Within r2SCAN-L, Ca2CuN2 in I4/mmm is found to have a mean density of states in a window of roughly ±0.4 eV centred on EF of 0.618 states/eV per atom. K2IrBr6 in C2/m was studied in LDA, where its total magnetic moment per atom equals 0.00 μB/atom. Within HSE06, gold incorporated on the nickel sublattice in YRh2NiSi2 in Imma (1 of 6 replaced) is found to have a mean density of states in a window of roughly ±0.4 eV centred on EF of 0.287 states/eV per atom. Within PET-MAD-S 1.6 (machine-learned potential), ruthenium incorporated on the rhodium sublattice in Nb2Mn3Rh in P6_3/mmc (1 of 6 replaced) is found to have a ΔE_sub of 0.09 eV. Zinc incorporated on the cobalt sublattice in Fe3Co4Al in P4/mmm (1 of 16 replaced) was studied in PBEsol, where its a-axis lattice constant equals 3.978 angstrom, its unit-cell parameter c equals 5.646 angstrom, its ⟨d⟩ from the doped site to its 14 NNs equals 2.621 angstrom and its relative change in volume per atom equals 0.812 %. Within r²SCAN, SrNiF4 in Cmc2_1 (remark: not the ground state) is found to have a maximum spin magnetic moment on a single atom of 1.758 μB. Within HISS+SOC, the (11-20) surface of LiNbO2 in R3m (t_film = 7.2 Å) is found to have a calculated lowest direct bandgap of 1.258 eV. Within r²SCAN, iridium incorporated on the cobalt sublattice in ZrTaCo4 in F-43m (1 of 16 replaced) is found to have an a-axis lattice constant of 6.884 angstrom, a ⟨d⟩ from the doped site to its 6 NNs of 2.501 angstrom and a relative change in volume per atom of 1.751 %. Within PBEsol, BeAg2GeS4 in I-4 is found to have an orientationally averaged electronic relative permittivity εr,∞ of 7.847 and a mean long-wavelength refractive index of 2.801. TaNb5W4Mo4 in Amm2 was studied in PBEsol, where its average volume per atom equals 16.3 Å3/atom. Within r²SCAN, arsenic incorporated on the oxygen sublattice (next to 1 Sn and 2 Ti) in Sn2TiO4 in P4_2/mbc (1 of 16 replaced) is found to have a unit-cell parameter c of 6.028 angstrom, a ⟨d⟩ from the doped site to its 3 NNs of 2.639 angstrom and a relative change in volume per atom of 4.449 %. A (101)-cut slab of MoCr8 (around 8 Å thick, {310} surface in the parent cubic setting) was studied in HSE06, where its electron work function equals 4.10 eV. Within r²SCAN, SrAs in P-6m2 is found to have an average volume per atom of 31.1 Å3/atom. Nb2TiVS5O3 in Cm was studied in MS0 (remark: doubtful: it includes the strain energy of another functional's geometry), where its enthalpy of mixing ΔH_mix from the Cmmm end members Nb2TiVO8 and Nb2TiVS8 equals 32.12 meV per atom. Within r2SCAN+rVV10+SOC, a neutral selenium-on-tellurium antisite defect in Sn3TeSe3 in P2_1/m (supercell size: 28 atoms, reference: pure elements) (remark: doubtful: it includes the strain energy of another functional's geometry) is found to have a formation energy E_f of -0.34 eV. Experiment gives Mg3N2 (Ia-3) a band gap of 2.8 eV (anti-bixbyite). anti-bixbyite Mg3N2 was studied in r²SCAN, where its calculated maximum gap around the Fermi energy equals 2.216 eV and its calculated electronic gap between occupied and empty levels equals 2.216 eV.